Calculated properties

r2SCAN run on ZrTaB4 (space group P6/mmm, #191), 2 + 2 superlattice finished: density = 9.030 g/cm³, mean distance to the nearest neighbour = 2.030 Å, lattice constant a = 3.132 Å, lattice constant c = 13.65 Å, mean distance from Zr to its 12 nearest neighbours = 2.537 Å, mean distance from Ta to its 12 nearest neighbours = 2.437 Å
PBEsol run on ordered Sn0.5Si0.5O2 (space group Cmmm, #65) finished: volume = 9.9 Å³ per atom